We ran r2SCAN-D4/SMD//B3LYP-D4 on the aqueous cleavage of the Si-O bond of Si(OH)<sub>3</sub>-OSi(CH<sub>3</sub>)<sub>3</sub> (a cluster model of a silylated oxide or low-k film) by H<sub>3</sub>PO<sub>4</sub> (3 added explicit waters, c(etchant) = 1 mol/L, along the associative path) (remark: this method missed its lab check) and found that its Gibbs energy of the reactant complex relative to the separated reactants (25 °C) is 6.9 kJ/mol, its Gibbs energy of the first intermediate relative to the separated reactants (adduct, 25 °C) is 55.5 kJ/mol, its Gibbs energy of the second transition state relative to the separated reactants (H transfer, 25 °C) is 60.2 kJ/mol, its Gibbs energy of the second intermediate relative to the separated reactants (adduct, 25 °C) is 50.0 kJ/mol, its Gibbs energy of the third transition state relative to the separated reactants (H transfer, 25 °C) is 67.3 kJ/mol and its Gibbs energy of the third intermediate relative to the separated reactants (adduct, 25 °C) is 68.4 kJ/mol. We ran PW6B95-D3(BJ)//ωB97X-D3(BJ) on the homogeneous gas-phase protolytic reaction between RhCl(CO)<sub>2</sub> and CH<sub>3</sub>CH<sub>2</sub>OH producing Rh(CH<sub>3</sub>CH<sub>2</sub>O)(CO)<sub>2</sub> and HCl (remark: the same calculation in ωB97M-V missed its lab check on transition metals' reaction enthalpies) and found that its reaction enthalpy at 298 K is 51.8 kJ/mol. When Cd-doped InAlP<sub>2</sub> (P-4m2, 6.25% of Al sites substituted, 6.8×10²⁰ cm⁻³) (atomically ordered alloy, neutral dopants on a regular lattice, r2SCAN cell of the dopant-free crystal, SOC off) is calculated with TASK on r2SCAN geometries (remark: not checked against measurements), the band velocity relative to the undoped band's (corrected for the array's band folding, at the Fermi surface) is 0.92, the spectral weight kept by the unfolded band (at the Fermi surface) is 71 %, the share of the band on Cd (at the Fermi surface) is 4.6 % and the share of the band on the replaced atom before doping (at the Fermi surface) is 0.3 %. We ran r2SCAN on ZnO [P63mc] (wurtzite structure, in compression along [10-10], other stresses relaxed) and found that its transverse strain (perpendicular to the load and to [-12-10], at 0.8% compressive strain) is 0.2 %, its transverse strain (perpendicular to the load and to [-12-10], at 2% compressive strain) is 0.5 %, its transverse strain (perpendicular to the load and to [-12-10], at 4% compressive strain) is 1.0 %, its transverse strain (perpendicular to the load and to [-12-10], at 6% compressive strain) is 1.3 %, its transverse strain (perpendicular to the load and to [-12-10], at 8% compressive strain) is 1.4 % and its transverse strain (perpendicular to the load and to [-12-10], at 10% compressive strain) is 1.5 %. We ran PBEsol on HSE06 geometries on the P<sub>N</sub>-Be<sub>i</sub> complex in α-gallium mononitride (charge +1, spin 1/2, about Cs symmetry, nucleus: Ga with 4 N at 1.93 to 2.02 Å, 3.74 Å from the atom with the most spin, mean of 2 alike) (remark: this charge is never the stable one; the isotropic part lacks core polarization) and found that its isotropic ⁶⁹Ga hyperfine coupling a is 79.6 MHz and its axial ⁶⁹Ga hyperfine coupling b (A∥ = a + 2b) is 1.85 MHz. When Ca on Al's site next to N on O's site in alpha-Al2O3 [R-3c] (charge 0) is calculated with r2SCAN (remark: such values missed their lab check), the initial-state O 1s binding-energy shift from the perfect crystal (one atom 2.4 Å from the defect's centre) is -0.46 eV, the initial-state O 1s binding-energy shift from the perfect crystal (one atom 2.6 Å from the defect's centre, the 3rd highest in value of 3 sorts there) is -0.64 eV, the initial-state O 1s binding-energy shift from the perfect crystal (one atom 2.6 Å from the defect's centre, the 2nd highest in value of 3 sorts there) is -0.23 eV, the initial-state O 1s binding-energy shift from the perfect crystal (one atom 2.6 Å from the defect's centre, the highest in value of 3 sorts there) is 2.40 eV, the initial-state O 1s binding-energy shift from the perfect crystal (mean over 2 atoms 2.8 Å from the defect's centre) is -0.82 eV and the initial-state O 1s binding-energy shift from the perfect crystal (one atom 2.9 Å from the defect's centre) is -0.06 eV. When the reaction Sn-O + NH3 → Sn-NH2 + H-O of one molecule with one Sn-O bond in amorphous-phase ZnSnO<sub>3</sub> (for one 1.96 Å Sn–O bond chosen for a low-energy transition state, attacked Sn bonded to 5 O, leaving O bonded to 1 Sn and 2 Zn at 110° and 112° to that bond) is calculated with r2SCAN+rVV10 (remark: this method missed its lab check on reaction energies; a learned potential made the glass; other bonds change too; the search is unsure in glasses with a metal; the attacked bond doesn't fully break; includes a lasting rearrangement of the glass), the reaction energy (from the free gas and the empty glass, negative if favourable) is 0.34 eV. When a Ga atom (bonded to 4 O at 1.82 to 1.88 Å) in amorphous In-Ga-O with In:Ga = 1:2 (non-defective cell, melt-quench realization 3) is calculated with HSE06 on r2SCAN geometries (remark: such values missed their lab check; a learned potential made the glass), the quadrupole coupling C_Q of ⁷¹Ga is -18.9 MHz. We ran r2SCAN on the B<sub>i</sub> defect in ditantalum carbide [P-3m1, no. 164] (ground-state configuration, B adjacent to 6 Ta and 2 C, for B<sub>2</sub>H<sub>6</sub> reacting to give dissolved B and free H<sub>2</sub>) (remark: not checked against measurements) and found that its solution energy (without zero-point energy) is 0.42 eV and its solution energy (with zero-point energy) is 0.10 eV. We ran HSE06 on La on Zr's site next to a vacancy of O in monoclinic ZrO2 [P21/c] (charge 0, spin 1/2, on the O site with 3 Zr at a mean 2.09 Å, about C1 symmetry, nucleus: Zr with 6 O at 2.03 to 2.28 Å, with the most spin) and found that its net spin on the atom (in its Voronoi cell) is 0.249 electrons, its net s spin on the atom (in its PAW sphere) is 0.021 electrons, its net p spin on the atom (in its PAW sphere) is 0.007 electrons, its net d spin on the atom (in its PAW sphere) is 0.104 electrons and its net f spin on the atom (in its PAW sphere) is 0.001 electrons. We ran r2SCAN on the Ir<sub>C</sub> defect in diamond (carbon) (spin-polarized, total moment 1 μB at charge state 0 and 0 μB at charge state -1) (remark: such values missed their lab check) and found that its relaxation energy (charge 0, from the geometry of charge -1) is 0.22 eV, its Huang Rhys factor (charge 0, from the geometry of charge -1) is 8.9, its effective phonon energy (charge 0, along the 0/-1 configuration coordinate) is 25 meV, its relaxation energy (charge -1, from the geometry of charge 0) is 0.23 eV, its Huang Rhys factor (charge -1, from the geometry of charge 0) is 8.6 and its effective phonon energy (charge -1, along the 0/-1 configuration coordinate) is 27 meV. When the Rh<sub>Ge</sub> defect in argutite (germanium(IV) oxide) (spin-polarized, total moment 2 μB at charge state +1 and 1 μB at charge state 0) is calculated with HISS, the mass-weighted displacement ΔQ between the charge states (+1/0) is 0.90 amu^½ Å and the largest displacement of an atom between the charge states (+1/0) is 0.04 Å. When the band of the up-and-down vibration of H bonded to three Mo (mixed with the in-plane vibration of H bonded to three Mo; one mode per cell) at the reacting site after the step SiH4 → SiH3* + H* on Mo(110) with no preadsorbed species (simulation cell of 1.1 nm²) is calculated with PBEsol (remark: such values missed their lab check in r2SCAN+rVV10; the product may have lower forms), the harmonic wavenumber is 1226 cm-1. When the surface reaction SiH<sub>4</sub>_ads → SiH<sub>3</sub>_ads + H_ads on Ru(10-15) with 5.9 × 10¹⁴ cm⁻² of preadsorbed Si (A = 1.35 nm²) is calculated with harmonic transition-state theory on optB88-vdW//rev-vdW-DF2 (remark: the same calculation in rev-vdW-DF2 missed its lab check on clean surfaces' barriers; it may split as it lands; no saddle was found on the path), the log10 of the forward rate constant in s⁻¹ (200 °C) is 12.6, the log10 of the forward rate constant in s⁻¹ (300 °C) is 12.7 and the log10 of the forward rate constant in s⁻¹ (400 °C) is 12.8. We ran r2SCAN on AlAs (F-43m) at 6.25% Te occupancy of the As site (1.4×10²¹ Te atoms per cm³) (without spin-orbit coupling, periodic arrangement of neutral dopant atoms, undoped bulk r2SCAN cell dimensions) (remark: not checked against measurements) and found that its Fermi level above the conduction band edge (undoped host with as many electrons in jellium) is 0.490 eV. We ran r2SCAN+rVV10 on CoCp(CO)2 adsorbed on hydroxylated monoclinic HfO2(001), with 7.6 bridging OH per nm² (coverage 0.95 per nm², intact) and found that its deformation energy of the surface is 0.16 eV, its deformation energy of the adsorbate is 0.01 eV, its interaction energy of the deformed adsorbate and surface is -1.02 eV and its nonlocal dispersion term of the adsorption energy is -0.46 eV. When Ge on Si's site next to O on C's site in 4H-SiC [P63mc] (4H polytype, charge +1, spin 1/2, on the hexagonal site of C and the quasi-cubic site of Si, about Cs symmetry, nucleus: C with 3 Si at 1.86 to 1.87 Å and 1 Ge at 1.93 Å, 1.93 Å from the atom with the most spin) is calculated with r2SCAN on HSE06 geometries, the net spin on the atom (in its Voronoi cell) is 0.057 electrons. When the elementary step CH<sub>2</sub>CHCCCHCHC* + * → CHCHCCCHCHC* + H* on Ir(100) is calculated with rev-vdW-DF2 (remark: this method missed its lab check), the activation barrier from the adsorbed reactant is 0.33 eV. When a single H adatom on monolayer MoTe2 is calculated with r2SCAN+rVV10 (remark: the program warned about an electronic state; may depend on the cell and k-mesh), the distance to the nearest Mo atom (at its lowest site) is 1.97 Å, the height above the clean surface's outermost atom (at its lowest site) is -1.80 Å, the Bader charge (at its lowest site) is -0.38 e and the magnitude of its Hirshfeld spin moment (at its lowest site) is 0.00 μB. When an N atom (bonded to 2 C and Ti, and to Ti of the surface; one of 2 alike) of intact adsorbed Ti(NMe2)4 on bare C54-TiSi2(001) (coverage 0.64 per nm²) is calculated with RPBE ΔSCF on r2SCAN+rVV10 geometries (remark: its lab check passed, but had no case like this; the thin slab distorts; the surface is metastable, as it has a lower form; partly dissociated, with a bond stretched by over 18%), the core-level N 1s binding energy (from the Fermi level, calibrated to one measured line) is 398.07 eV. When an ordered monolayer of the alkyne C6H10 (R-C≡CH → RCC* + ½ H2, R = butyl) on bare (111)-oriented platinum surface (molecular coverage 3.75 nm⁻², 1 per periodic cell) is calculated with BEEF-vdW on rev-vdW-DF2 geometries (remark: not checked against measurements), the reaction energy per molecule (from the uncoated surface and the gas, negative if favourable) is -0.91 eV and the work function of the uncoated surface is 5.92 eV. We ran ωB97M-V/SMD//B3LYP-D4 with no outer waters and a literature proton hydration energy on [In(C<sub>4</sub>H<sub>4</sub>O<sub>6</sub>)(H<sub>2</sub>O)<sub>4</sub>]⁺ + H<sub>2</sub>O ⇌ [In(C<sub>4</sub>H<sub>4</sub>O<sub>6</sub>)(OH)(H<sub>2</sub>O)<sub>4</sub>] + H⁺ (aq) (ligand, in any protonation state: L-tartrate) (remark: this method missed its lab check; the method's mean absolute error on like measurements is 4.1 log units) and found that its pKa at 25 °C is 0.3 and its standard Gibbs energy of reaction at 25 °C is 2.0 kJ/mol. We ran HSE06 on Ta on Ga's site in zinc-blende GaAs [F-43m] (charge +1, 1 unpaired electron) (remark: from a small supercell, whose images affect the defect strongly; rough, as its distortion may be an artifact of one k-point; the force constants are rough) and found that its stretching force constant between Ta and As (the 4 nearest As) is 9.5 eV/Å². When a SnSSe (Se-Sn-S from the bottom) on SnSe<sub>2</sub> bilayer sliding from AbC AbC to AbC BcA stacking (stacking written from the bottom layer up, anion sites capitalized, lattice mismatch fully accommodated by strain) is calculated with LDA (remark: not checked against measurements; the LDA lacks long-range dispersion), the interlayer binding energy (in AbC AbC stacking) is 13.13 meV/Å².